r2SCAN meta-GGA gives AlK3O3 [C2/m] an electrons per atom (filled shells, K 3p) of 6.0, a band centre from the valence band top (filled shells, K 3p) of -12.57 eV, an electrons per atom (filled shells, Al 3p) of 0.7, a band centre from the valence band top (filled shells, Al 3p) of -2.17 eV, an electrons per atom (filled shells, O 2p) of 5.3 and a band centre from the valence band top (filled shells, O 2p) of -1.18 eV.

r2SCAN meta-GGA predicts that OsLa2KO6 [P2_1/c] has an electrons per atom (filled shells, Os 5d) of 5.2, a band centre from the valence band top (filled shells, Os 5d) of -4.18 eV, an electrons per atom (filled shells, O 2p) of 4.8 and a band centre from the valence band top (filled shells, O 2p) of -3.20 eV.

r2SCAN meta-GGA gives Au2LaSrGe2 [Imm2] an electrons per atom (filled shells, La 5d) of 2.0, a band centre from the Fermi level (filled shells, La 5d) of -2.48 eV, an electrons per atom (filled shells, La 4f) of 0.2, a band centre from the Fermi level (filled shells, La 4f) of -1.63 eV, an electrons per atom (filled shells, Au 5d) of 9.6 and a band centre from the Fermi level (filled shells, Au 5d) of -4.98 eV.

r2SCAN meta-GGA gives Co21Ti2B6 [Fm-3m] an electrons per atom (filled shells, Ti 3d) of 2.9, a band centre from the Fermi level (filled shells, Ti 3d) of -2.44 eV, an electrons per atom (filled shells, Co 3d) of 7.8, a band centre from the Fermi level (filled shells, Co 3d) of -2.56 eV, an electrons per atom (filled shells, B 2p) of 2.9 and a band centre from the Fermi level (filled shells, B 2p) of -4.66 eV.

r2SCAN+rVV10 gives Ni2SnTe3 [P-3m1] an electrons per atom (filled shells, Te 5s) of 1.9, a band centre from the Fermi level (filled shells, Te 5s) of -11.93 eV, an electrons per atom (filled shells, Te 5p) of 4.2 and a band centre from the Fermi level (filled shells, Te 5p) of -3.76 eV.

r2SCAN meta-GGA predicts that NbZrSc2O [P4/mmm] has an electrons per atom (filled shells, O 2p) of 4.9 and a band centre from the Fermi level (filled shells, O 2p) of -6.52 eV.

r2SCAN meta-GGA predicts that Mg2Sc6C [Fm-3m] has an electrons per atom (filled shells, Sc 3d) of 1.9, a band centre from the Fermi level (filled shells, Sc 3d) of -1.15 eV, an electrons per atom (filled shells, C 2p) of 3.5 and a band centre from the Fermi level (filled shells, C 2p) of -3.01 eV.

r2SCAN+rVV10 gives C8H5NO [P21/c] an electrons per atom (filled shells, C 2p) of 2.7, a band centre from the valence band top (filled shells, C 2p) of -4.61 eV, an electrons per atom (filled shells, H 1s) of 0.7, a band centre from the valence band top (filled shells, H 1s) of -5.49 eV, an electrons per atom (filled shells, O 2p) of 4.6 and a band centre from the valence band top (filled shells, O 2p) of -3.13 eV.

r2SCAN+U predicts that AlNiLa2O6 [C2/m] has an electrons per atom (filled shells, Al 3p) of 0.6, a band centre from the valence band top (filled shells, Al 3p) of -4.13 eV, an electrons per atom (filled shells, O 2p) of 4.9 and a band centre from the valence band top (filled shells, O 2p) of -2.47 eV.

r2SCAN meta-GGA predicts that La4Ge2Te [I-42d] has an electrons per atom (filled shells, La 5d) of 2.1, a band centre from the Fermi level (filled shells, La 5d) of -2.05 eV, an electrons per atom (filled shells, La 4f) of 0.1, a band centre from the Fermi level (filled shells, La 4f) of -1.48 eV, an electrons per atom (filled shells, Ge 4s) of 1.4 and a band centre from the Fermi level (filled shells, Ge 4s) of -7.83 eV.

r2SCAN+U gives KCu4As3O12 [C2/c] an electrons per atom (filled shells, K 3p) of 6.0, a band centre from the valence band top (filled shells, K 3p) of -10.79 eV, an electrons per atom (filled shells, Cu 3d) of 9.2, a band centre from the valence band top (filled shells, Cu 3d) of -3.10 eV, an electrons per atom (filled shells, As 4s) of 0.5 and a band centre from the valence band top (filled shells, As 4s) of -8.80 eV.

r2SCAN meta-GGA gives Ti2Nb5Rh [Pbam] an electrons per atom (filled shells, Ti 3d) of 2.8, a band centre from the Fermi level (filled shells, Ti 3d) of -1.47 eV, an electrons per atom (filled shells, Nb 4d) of 4.3, a band centre from the Fermi level (filled shells, Nb 4d) of -1.81 eV, an electrons per atom (filled shells, Rh 4d) of 8.2 and a band centre from the Fermi level (filled shells, Rh 4d) of -3.12 eV.

r2SCAN meta-GGA gives Cu4MgSr [F-43m] an electrons per atom (filled shells, Cu 3d) of 9.8 and a band centre from the Fermi level (filled shells, Cu 3d) of -2.94 eV.

r2SCAN meta-GGA predicts that V2CrNa2Se6 [C2/m] has an electrons per atom (filled shells, Cr 3d) of 4.8, a band centre from the Fermi level (filled shells, Cr 3d) of -2.18 eV, an electrons per atom (filled shells, V 3d) of 3.7, a band centre from the Fermi level (filled shells, V 3d) of -1.81 eV, an electrons per atom (filled shells, Se 4p) of 4.7 and a band centre from the Fermi level (filled shells, Se 4p) of -2.83 eV.

r2SCAN+U+rVV10 predicts that Tl3VCl6 [P21/c] has an electrons per atom (filled shells, Tl 6s) of 1.9, a band centre from the valence band top (filled shells, Tl 6s) of -3.46 eV, an electrons per atom (filled shells, Tl 6p) of 0.8, an electrons per atom (filled shells, V 3d) of 3.4, a band centre from the valence band top (filled shells, V 3d) of -2.02 eV and an electrons per atom (filled shells, Cl 3p) of 5.4.

r2SCAN meta-GGA gives Ag3GaAl4 [Pmn21] an electrons per atom (filled shells, Ag 4d) of 9.7, a band centre from the Fermi level (filled shells, Ag 4d) of -5.79 eV, an electrons per atom (filled shells, Ga 4s) of 1.3, a band centre from the Fermi level (filled shells, Ga 4s) of -6.02 eV, an electrons per atom (filled shells, Ga 4p) of 2.3 and a band centre from the Fermi level (filled shells, Ga 4p) of -3.58 eV.

r2SCAN+U predicts that IrCoBiO6 [P4_2nm] has an electrons per atom (filled shells, Bi 6s) of 1.2, a band centre from the valence band top (filled shells, Bi 6s) of -9.28 eV, an electrons per atom (filled shells, Bi 6p) of 1.1, a band centre from the valence band top (filled shells, Bi 6p) of -5.11 eV, an electrons per atom (filled shells, Co 3d) of 7.1 and a band centre from the valence band top (filled shells, Co 3d) of -2.77 eV.

r2SCAN+U predicts that ScCeSrO4 [Cmc2_1] has an electrons per atom (filled shells, Ce 5d) of 1.2, a band centre from the valence band top (filled shells, Ce 5d) of -4.13 eV, an electrons per atom (filled shells, Ce 4f) of 1.2, a band centre from the valence band top (filled shells, Ce 4f) of -0.34 eV, an electrons per atom (filled shells, Sc 3d) of 1.2 and a band centre from the valence band top (filled shells, Sc 3d) of -4.26 eV.

r2SCAN meta-GGA predicts that GaIn8Ag3 [Pm-3m] has an electrons per atom (filled shells, Ag 4d) of 9.7, a band centre from the Fermi level (filled shells, Ag 4d) of -5.61 eV, an electrons per atom (filled shells, In 5s) of 1.2, a band centre from the Fermi level (filled shells, In 5s) of -5.24 eV, an electrons per atom (filled shells, In 5p) of 1.9 and a band centre from the Fermi level (filled shells, In 5p) of -3.31 eV.

r2SCAN meta-GGA gives Zr2Mn4Ga3C3 [C2/c] an electrons per atom (filled shells, Zr 4d) of 3.0, a band centre from the Fermi level (filled shells, Zr 4d) of -2.95 eV, an electrons per atom (filled shells, Mn 3d) of 5.7, a band centre from the Fermi level (filled shells, Mn 3d) of -2.65 eV, an electrons per atom (filled shells, Ga 4s) of 1.0 and a band centre from the Fermi level (filled shells, Ga 4s) of -7.36 eV.

r2SCAN meta-GGA gives La2TiZnAs2O2 [P-4m2] an electrons per atom (filled shells, La 5d) of 1.4, a band centre from the Fermi level (filled shells, La 5d) of -4.76 eV, an electrons per atom (filled shells, La 4f) of 0.2, a band centre from the Fermi level (filled shells, La 4f) of -4.03 eV, an electrons per atom (filled shells, Ti 3d) of 3.0 and a band centre from the Fermi level (filled shells, Ti 3d) of -2.08 eV.

r2SCAN meta-GGA gives ordered BeSiAs0.5P1.5 [C2] an electrons per atom (filled shells, Si 3p) of 2.4, an electrons per atom (filled shells, As 4s) of 1.4, a band centre from the valence band top (filled shells, As 4s) of -11.00 eV, an electrons per atom (filled shells, As 4p) of 3.6, a band centre from the valence band top (filled shells, As 4p) of -3.00 eV and an electrons per atom (filled shells, P 3p) of 3.7.

r2SCAN+U gives Ge2MoO6 [C2/c] an electrons per atom (filled shells, Ge 4s) of 0.5, a band centre from the valence band top (filled shells, Ge 4s) of -8.96 eV, an electrons per atom (filled shells, Ge 4p) of 0.9, a band centre from the valence band top (filled shells, Ge 4p) of -5.65 eV, an electrons per atom (filled shells, Mo 4d) of 3.7 and a band centre from the valence band top (filled shells, Mo 4d) of -3.81 eV.

r2SCAN+rVV10 predicts that C14H14N4O2 [P2_1/c] has an electrons per atom (filled shells, N 2p) of 3.7 and a band centre from the valence band top (filled shells, N 2p) of -4.31 eV.

r2SCAN meta-GGA gives In6IrMg2Sc2 [P4/mmm] an electrons per atom (filled shells, Sc 3d) of 2.1, a band centre from the Fermi level (filled shells, Sc 3d) of -1.53 eV, an electrons per atom (filled shells, Ir 5d) of 8.2, a band centre from the Fermi level (filled shells, Ir 5d) of -2.54 eV, an electrons per atom (filled shells, In 5s) of 1.2 and a band centre from the Fermi level (filled shells, In 5s) of -5.92 eV.

r2SCAN meta-GGA predicts that Al2GaAu3 [P2_1/m] has an electrons per atom (filled shells, Au 5d) of 9.6, a band centre from the Fermi level (filled shells, Au 5d) of -5.56 eV, an electrons per atom (filled shells, Ga 4s) of 1.3, a band centre from the Fermi level (filled shells, Ga 4s) of -6.31 eV, an electrons per atom (filled shells, Ga 4p) of 2.2 and a band centre from the Fermi level (filled shells, Ga 4p) of -4.01 eV.

r2SCAN+U predicts that MgCuGe2O6 [C2/c] has an electrons per atom (filled shells, O 2p) of 5.1 and a band centre from the valence band top (filled shells, O 2p) of -2.82 eV.

r2SCAN+rVV10 predicts that K3SbS4 (potassium thioantimonate) [Cmc2_1] has an electrons per atom (filled shells, K 3p) of 6.0, a band centre from the valence band top (filled shells, K 3p) of -12.60 eV, an electrons per atom (filled shells, Sb 5s) of 1.3, a band centre from the valence band top (filled shells, Sb 5s) of -10.03 eV, an electrons per atom (filled shells, Sb 5p) of 2.5 and an electrons per atom (filled shells, S 3p) of 4.9.

r2SCAN meta-GGA predicts that Ni9V2Hf [P4/mmm] has an electrons per atom (filled shells, Hf 5d) of 3.3, a band centre from the Fermi level (filled shells, Hf 5d) of -3.73 eV, an electrons per atom (filled shells, V 3d) of 3.9, a band centre from the Fermi level (filled shells, V 3d) of -2.73 eV, an electrons per atom (filled shells, Ni 3d) of 8.8 and a band centre from the Fermi level (filled shells, Ni 3d) of -2.50 eV.

r2SCAN+rVV10 predicts that CeCsP2S6 [P2_1/c] has an electrons per atom (filled shells, Cs 5p) of 6.0, a band centre from the valence band top (filled shells, Cs 5p) of -8.18 eV, an electrons per atom (filled shells, Ce 5d) of 1.7, an electrons per atom (filled shells, Ce 4f) of 1.2, a band centre from the valence band top (filled shells, Ce 4f) of -0.18 eV and an electrons per atom (filled shells, P 3p) of 2.9.

r2SCAN+rVV10 gives Ag2NaBr4 [Imma] an electrons per atom (filled shells, Ag 4d) of 9.8, a band centre from the Fermi level (filled shells, Ag 4d) of -3.00 eV, an electrons per atom (filled shells, Br 4p) of 5.5 and a band centre from the Fermi level (filled shells, Br 4p) of -2.34 eV.

r2SCAN meta-GGA predicts that Pt3PdCa2Sb4 [P-4m2] has an electrons per atom (filled shells, Pd 4d) of 9.4, a band centre from the Fermi level (filled shells, Pd 4d) of -3.19 eV, an electrons per atom (filled shells, Pt 5d) of 9.2, a band centre from the Fermi level (filled shells, Pt 5d) of -3.70 eV, an electrons per atom (filled shells, Sb 5s) of 1.7 and a band centre from the Fermi level (filled shells, Sb 5s) of -9.90 eV.